Simulation summary

Formula, System, Functional, Remark, "Lower estimate of log10 of the relative uptake rate, Ru(0001) vs. HfO2, at T = 150 °C", Upper limit of log10 of the uptake rate on Ru(0001) over that on HfO2 at 150 °C
bare Ru(0001) vs. a-HfO2 (6.7 OH/nm²), "initial uptake of dimethylbis(methylcyclopentadienyl)hafnium with no inhibitor, 10 Pa precursor partial pressure", transition-state theory on r2SCAN+rVV10 (no better than guessing on published processes), "this method missed its lab check on sticking probabilities; first steps on ideal surfaces, not a film's selectivity; one patch of a glass that a learned potential made; the limits are for a further step that takes 1 s or no time; this approach missed its lab check on selectivity; uptake on HfO2 is rough; uptake on Ru(0001) may be too high", 0.0, 1.5